Within DFT (r2SCAN), Mo<sub>2</sub>Al<sub>2</sub>GeSi (P4mm) is found to have a shear modulus of 80 GPa and a Young's modulus of elasticity of 208 GPa. Within r2SCAN+rVV10, LiGaSb4 (F222) is found to have a ΔH<sub>f</sub> of -0.2 eV/atom. Within DD-r2SCANH with spin-orbit coupling, Cs<sub>2</sub>TiSnW<sub>2</sub>O<sub>8</sub>(AsO<sub>4</sub>)<sub>2</sub> (P1) is found to have a calculated energy gap of 6.5 eV. Within DFT (r2SCAN), GdIr3O6 (C2/m) is found to have a D<sub>calc</sub> of 10.68 g/cm^3, an E<sub>compound</sub> − E<sub>competing</sub> phases of 235 meV atom⁻¹ and an atomisation energy per atom of 5.60 eV/atom. TiVMoB<sub>6</sub> (P6mm) was studied in r2SCAN with the coupling to phonons, where its r2SCAN Sommerfeld coefficient equals 11.43 mJ/(mol K²). Within r2SCAN+rVV10, VWReB6 (R-3m) is found to have a D<sub>calc</sub> of 10.38 g/cm^3, an E<sub>compound</sub> − E<sub>competing</sub> phases of 18 meV atom⁻¹, an atomisation energy per atom of 7.09 eV/atom and a DOS(E<sub>F</sub>) of 0.29 per eV per atom. Within r2SCAN+U, CrTaO<sub>4</sub> (P-42<sub>1</sub>m) is found to have a highest magnetic moment on any atom of 2.45 μ_B, a J<sub>s</sub> of 0.00 T and a magnetic energy difference ΔE = E<sub>other</sub> − E<sub>FM</sub> (lowest-energy other order) of -1 meV per magnetic atom. Within DFT (r2SCAN), a (1-31) slab of YBi<sub>7</sub>Mo<sub>4</sub>O<sub>24</sub> (P1) is found to have a specific surface energy of 0.6 J/m^2. zinc-blende BeS was studied in DD-RSH-CAM, where its calculated lowest direct band-to-band transition energy minus band gap in DD-RSH-CAM equals 2.77 eV. NiSnO3 (R-3) was studied in r2SCAN+U, where its D<sub>calc</sub> equals 6.71 g/cm^3 and its E<sub>compound</sub> − E<sub>competing</sub> phases equals 52 meV atom⁻¹. Within DFT (r2SCAN), anatase-type SnO<sub>2</sub> (I4<sub>1</sub>/amd) is found to have a shear modulus of 55 GPa and a Young's modulus of elasticity of 149 GPa. Experimentally, SnO2 (P42/mnm) has a Young's modulus of 263 GPa (298 K). Experimentally, SnO2 (rutile, P42/mnm) has a shear modulus of 101.67 GPa (298 K, Hill average from single-crystal constants, ultrasonic pulse). Within r2SCAN+rVV10, HgTe<sub>6</sub> (C2) is found to have a largest principal value of the r2SCAN BTE lattice thermal conductivity tensor at 300 K of 0.69 W m-1 K-1.